Y2Ga2Ti2N (#139) by r2SCAN -> density 4.571 g/cm³, mean distance to the nearest neighbour 2.233 Å, lattice constant a 4.871 Å, lattice constant c 13.07 Å, mean distance from the Ti site to its 9 nearest neighbours 2.994 Å